{"formula": "Mo2CuYO8", "sg": "P1", "xc": "r²SCAN", "hole effective mass mh* at 18° from [010] [mₑ]": 2.4, "mh at 9° to the (100) plane normal [mₑ]": 3.8, "mh at 9° to [001] [mₑ]": 7.0}